Calculated properties

Formula & Space group & Case & Method & Remark & Result \\
\hline
atomic Cl adsorbed on aminated monoclinic HfO2(001), with 3.8 bridging NH2 and 3.8 bridging OH per nm² & - & coverage 0.95 per nm² & r²SCAN+rVV10 & the surface is metastable, as it has a lower form & deformation energy of the surface 0.83 eV; interaction energy of the deformed adsorbate and surface -2.40 eV; nonlocal dispersion term of the adsorption energy -0.15 eV; zero-point energy change on adsorption 0.03 eV; highest harmonic wavenumber of the adsorbate 239 cm-1 \\
low-density a-InGaZnO$_4$ (ρ = 5.53 g/cm³) & - & Ga atom (bonded to 4 O; 3.51 Å from the defect) at interstitial H (charge -1; as H on metal; nearest metals In at 1.8 Å, In at 2.3 Å, Ga at 3.2 Å, Zn at 3.5 Å and Ga at 3.5 Å) & r²SCAN & not checked against measurements; a learned potential made the glass; usually not the lowest form at this charge; without the cell's charged background, about 0.2 eV higher per unit of positive charge; with the core hole its sign may differ & initial-state Ga 1s binding-energy shift (relative to its element's mean in the defect-free film) 0.04 eV; initial-state Ga 1s binding-energy shift (relative to the same atom without the defect) -0.12 eV \\
reaction SiHN(CH3)2* → N(CH3)2* + SiH* on Si/Ti-terminated C54-TiSi2(131) (axes a < b < c) & - & - & rev-vdW-DF2 & not checked against measurements & reaction energy (each species adsorbed separately) 0.10 eV \\
F interstitial in a metal–insulator–metal stack of amorphous HfO$_2$ with Ru(0001) electrodes & - & interface 1, 2.7 Å on the electrode side, density per area 10.5×10¹³ cm⁻² & r²SCAN & one site in one model; only its sign was checked against measurements & shift of the electron barrier (positive if the effective work function rises) 0.03 eV \\
the reaction Ni(tmeda)* + O* → Ni(CH3N(CH3)CH2CHN(CH3)CH3)* + OH* on Ni(111) & - & tmeda: tetramethylethylenediamine & harmonic transition-state theory on RPBE//rev-vdW-DF2 & - & log10 of the backward rate constant in s⁻¹ (300 °C, per site at unit coverages) 2.4 \\
Ir & Fm-3m & interstitial O, most stable site, O next to 4 Ir, O taken from O2 gas & r²SCAN & this method missed its lab check on heats of solution & solution energy (without zero-point energy) 2.23 eV; solution energy (with zero-point energy) 2.30 eV \\
a-In-Zn-O (cation ratio In:Zn = 1:3) & - & Zn atom (bonded to 4 O; 3.89 Å from the defect) at an O vacancy (charge 0; the missing O was bonded to 1 In and 3 Zn; nearest metals Zn at 1.7 Å, Zn at 1.9 Å, In at 2.2 Å, Zn at 2.4 Å and Zn at 3.1 Å) & r²SCAN & not checked against measurements; a learned potential made the glass; it may ionize in a larger cell; with the core hole its sign may differ & initial-state Zn 1s binding-energy shift (relative to its element's mean in the defect-free film) -0.12 eV; initial-state Zn 1s binding-energy shift (relative to the same atom without the defect) 0.12 eV \\
Σ37 (750)[001] symmetric tilt grain boundary in bcc Ta & - & - & PBEsol+SOC + Landauer transport & the same calculation in r2SCAN missed its lab check & specific resistance 0.524 fΩ m²; mean electron reflection probability 48.0 %; Landauer conductance per area 0.9165 ×10¹⁵ S/m² \\
OH-terminated amorphous Al$_2$O$_3$ (7.2 OH nm⁻²) & - & reaction Hf(MeCp)2Me(OMe) → Hf(MeCp)2(OMe)* + Me* (Hf(MeCp)2Me(OMe) = methoxo(methyl)bis(methylcyclopentadienyl)hafnium), 10 Pa gas pressure, 2.22 nm² cell & transition-state theory on HSE06-D3(BJ)//r²SCAN+rVV10 & r2SCAN+rVV10 missed its lab check on sticking probabilities; includes a rearrangement of the surface; one patch of a glass that a learned potential made; other bonds change too; the product can fall back, so it assumes a further step that takes 1 s; the slab has a lower form; with estimated vibrations & log10 of the net rate per site in s⁻¹, ignoring competing reactions (150 °C) -8.6; log10 of the net rate per site in s⁻¹, ignoring competing reactions (250 °C) -10.5; log10 of the net rate per site in s⁻¹, ignoring competing reactions (350 °C) -11.8; log10 of the net rate per site in s⁻¹, ignoring competing reactions (450 °C) -12.8 \\
amorphous phase of In-Ga-Zn-O with 1:2:1 cation stoichiometry & - & O atom (bonded to 1 In, 2 Ga and 1 Zn at 1.91 to 2.21 Å), pristine, quenched model 1 & HSE06 on r²SCAN geometries & such values missed their lab check; a learned potential made the glass & quadrupole coupling C_Q of ¹⁷O 2.97 MHz \\
(33$\bar{6}$5)[1$\bar{1}$00] symmetric tilt GB in hcp Ru & - & - & PBEsol + Landauer transport & the same calculation in r2SCAN missed its lab check & specific resistance 0.549 fΩ m²; mean electron reflection probability 47.4 %; Landauer conductance per area 0.8635 ×10¹⁵ S/m² \\
dissociation of MoO$_2$Br$_2$* into MoO$_2$Br* and Br* on Si-terminated hexagonal MoSi$_2$(10$\bar{1}$1) & - & - & harmonic transition-state theory on RPBE//rev-vdW-DF2 & - & log10 of the forward rate constant in s⁻¹ (200 °C) 12.6; log10 of the forward rate constant in s⁻¹ (300 °C) 12.6; log10 of the forward rate constant in s⁻¹ (400 °C) 12.5; log10 of the reaction probability per collision from the gas (300 °C) 0.0 \\
bare Cu(111) surface & - & reaction SiH3(NiPr2) → SiH2(NiPr2)* + H* (SiH3(NiPr2) = (diisopropylamino)silane) at a full inhibitor layer of butanethiol (bound by BuSH → C4H9S* + ½ H2; 6.1 per nm²), 1.48 nm² surface unit cell & r²SCAN+rVV10 & not checked against measurements; a surface atom is drawn up, over an unknown barrier; from a constrained structure, not a true saddle & transition-state energy (relative to the separated reactants) 3.25 eV; activation barrier (from the adsorbed state) 3.61 eV \\
gas-phase reaction GaBr → Ga + Br & - & - & a collision-limit estimate on ωB97M(2)//PBE0-D3(BJ) & not checked against measurements & log10 of an upper bound on the high-pressure rate constant in s⁻¹ (200 °C) -29.9; log10 of an upper bound on the high-pressure rate constant in s⁻¹ (300 °C) -22.1; log10 of an upper bound on the high-pressure rate constant in s⁻¹ (400 °C) -16.6 \\
the gas-phase ion-pair formation e⁻ + AlMe(NHtBu) → Al(NHtBu)⁺ + CH3⁻ + e⁻ & - & - & PBE0-D3(BJ)//ωB97X-D3(BJ) & not checked against measurements & thermochemical threshold energy at 0 K 9.49 eV \\
O vacancy near the interface of SiO$_2$ on the (0001) and (000-1) faces of 4H-SiC & - & 3.1 Å into the amorphous SiO2 from interface 1, the Si face, (0001), of 4H-SiC against SiO2, at a site bonded to 2 Si, Fermi level at the VBM of 4H-SiC, against O2 molecules & r²SCAN & one site in one model; not checked against measurements & formation energy (charge +2) 5.62 eV; formation energy (charge +1) 6.25 eV; formation energy (charge 0) 5.94 eV \\